Simulation summary

Crystal  Symmetry  Case  Functional  sub-direct-gap refractive index n(150 nm)  Double refraction at 150 nm (if that is longer than the direct-gap wavelength)
orthorhombic BFMgO2  Pbca, no. 61  gap: G0W0, wavelength: 150, thickness: 500  r2SCAN with independent particles and G0W0's gap, at 150 nm  1.62  0.020